DFT results

r2SCAN+rVV10 predicts that the (310) facet of K2O4W (space group C2/m, monoclinic) has a surface energy of 0.44 J/m².
DFT-r2SCAN predicts that Mn3Os13 (space group Amm2, orthorhombic) has a formation energy of 0.10 eV per atom.
DFT-r2SCAN gives MnFeCo14 (space group Cmmm) a net magnetic moment of 2.07 μB per atom.
DFT-r2SCAN gives O14Rb3V5 (space group P31m, trigonal) a density of 3.50 g/cm³, an energy above competing phases of -15 meV/atom and a cohesive energy of 5.52 eV/atom.
r2SCAN+U predicts that Li5Mn9TiO20 (space group P1) has a volume of 10.2 Å³ per atom.
PBE0 gives IrMgO4 (space group Cmmm, orthorhombic) a formation energy of -1.25 eV per atom.
r2SCAN+rVV10 gives HfSi2Zr3 (space group Fmm2, orthorhombic) a bulk modulus of 138 GPa.
optB88-vdW predicts that Ge3Te4 (space group R-3m) has a formation energy of -0.05 eV per atom.
r2SCAN+rVV10 predicts that Cu2SiSe3 (space group Cc) has a density of 5.32 g/cm³ and a cohesive energy of 3.88 eV/atom. As measured, it has a density of 5.237 g/cm³ (β, monoclinic, X-ray density).
DFT-r2SCAN gives the (111) facet of B4TaW3 (space group Pmm2, orthorhombic) (remark: on the TaWB2 side of (111), O next to Ta, H to B and Ta) a barrier to splitting adsorbed H2O in r2SCAN of 0.69 eV, an energy of H2O's fragments side by side in r2SCAN of -1.52 eV and a transition-state energy for splitting H2O in r2SCAN of -0.299 eV.
HSE06 (on a learned potential's structures, which DFT didn't relax again where its forces were small, with any size correction from that potential's own relaxations, and in HSE06's lattice) gives rock-salt YN (space group Fm-3m) a migration barrier for interstitial Cu along the easiest path, by HSE06 of 0.408 eV.
DFT-r2SCAN predicts that cubic Ag2O (space group Pn-3m, cubic) has a formation energy of -0.15 eV per atom. In the lab, Ag2O (Pn-3m) shows a formation enthalpy of -31.1 kJ/mol (298.15 K).